First-principles data

With ωB97M-V/C-PCM//B3LYP-D4, we obtain for SiH(OH)2-SiH3 + HF2⁻ + NH4⁺ (aqueous Si–Si cleavage, Si cluster model) (associative route in 1 M pre-associated etchant with 3 extra explicit solvent waters) (remark: this method missed its lab check) a Gibbs free energy barrier at 25 °C (largest rise from the reactants or any preceding minimum) of 56.9 kJ mol⁻¹ and a log₁₀(k_TST/s⁻¹) per bond (25 °C, [preassociated etchant] = 1 M) of 2.8.

With ωB97M-V/SMD//B3LYP-D4, we obtain for the aqueous cleavage of the Si-O bond of Si(OSiH3)2(OH)-OH (a cluster model of SiO2) by H2F3⁻ (3 further explicit waters, etchant at 1 mol/L, an alternative to the lowest path found, associative path) (remark: this method missed its lab check) a Gibbs free energy barrier at 25 °C (largest rise from the reactants or any preceding minimum) of 47.6 kJ mol⁻¹.